Simulation summary

Within PBEsol, a Ge substitutional on Si (GeSi) (next to 4 Pd and 2 Pt) in tetragonal PtPdSi2 (space group P4mm, #99) (1 in every 16 substituted) is found to have a density of states within about 0.4 eV of the Fermi level of 0.229 states/eV per atom.
Within PBEsol, D023 ZrAl3 is found to have a density of states within about 0.4 eV of the Fermi level of 0.263 states/eV per atom.
Pt6NiPdSi8 (space group Cm) was studied in revPBE, where its density of states within about 0.4 eV of the Fermi level equals 0.253 states/eV per atom.
trigonal Ni2CuInSb (space group P3m1, #156) was studied in LDA, where its density of states within about 0.4 eV of the Fermi level equals 0.395 states/eV per atom.
A Bi substitutional on Se (BiSe) (site 1 of 2) in monoclinic ordered PtS0.5SeTe0.5 (space group Pm, #6) (25% Bi doping) was studied in r2SCAN+rVV10, where its density of states within about 0.4 eV of the Fermi level equals 0.224 states/eV per atom.
A neutral O vacancy (next to 2 Ti) in Sr2NbTiO6 (space group P4/mmm) (30-atom cell) was studied in PBE, where its density of states within about 0.4 eV of the Fermi level equals 0.318 states/eV per atom.
Within RPBE, rhombohedral Ti3AlO6 (space group R3, #146) is found to have a density of states within about 0.4 eV of the Fermi level of 0.568 states/eV per atom.
An Au substitutional on Ni (AuNi) (next to 12 Ni) in cubic Ni7Pt (space group Fm-3m, #225) (14.3% Au doping) was studied in LDA (VWN), where its density of states within about 0.4 eV of the Fermi level equals 1.576 states/eV per atom, its spin polarisation near the Fermi level equals -56.33 %, its net spin moment of the cell equals 3.886 μB and its largest spin moment on one atom equals 0.612 μB.
Within SCAN, a neutral Y-site vacancy (VY) in cubic YB6 (space group Pm-3m, #221) (28 atoms/cell) is found to have a density of states within about 0.4 eV of the Fermi level of 0.057 states/eV per atom.
Within r²SCAN, triclinic TaNb2VO8 (space group P-1, #2) is found to have a density of states within about 0.4 eV of the Fermi level of 0.340 states/eV per atom, a spin polarisation near the Fermi level of 64.68 % and a largest spin moment on one atom of 2.223 μB.
cubic Cu (space group Fm-3m, #225) was studied in PBE+D3(BJ), where its density of states within about 0.4 eV of the Fermi level equals 0.324 states/eV per atom, its Drude plasma energy (mean over directions) equals 9.138 eV and its resistivity times mean free path, ρλ (mean over directions) equals 6.539 10⁻¹⁶ Ω m². In the lab, it shows a plasma energy of 8.7 eV (Drude fit with constant interband permittivity).
Within PBE, LiLaAg2 (space group P4/mmm) is found to have a density of states within about 0.4 eV of the Fermi level of 0.612 states/eV per atom.
Within PBE, C substituting for N in WC-type NbN (space group P-6m2) (1 in 18) (remark: doubtful) is found to have a density of states within about 0.4 eV of the Fermi level of 0.186 states/eV per atom.
monoclinic ordered W0.375Mo0.625N (space group Cm, #8) was studied in PBE, where its density of states within about 0.4 eV of the Fermi level equals 0.400 states/eV per atom.
A neutral Al-site vacancy (VAl) (site 3 of 3) in rhombohedral TiAl3O6 (space group R3, #146) (40 atoms/cell) was studied in PBE (remark: doubtful), where its density of states within about 0.4 eV of the Fermi level equals 0.144 states/eV per atom and its spin polarisation near the Fermi level equals 75.34 %.
orthorhombic Co4Pt3Cu5 (space group Pmm2, #25) was studied in PBE, where its density of states within about 0.4 eV of the Fermi level equals 0.955 states/eV per atom, its spin polarisation near the Fermi level equals -53.95 % and its largest spin moment on one atom equals 1.829 μB.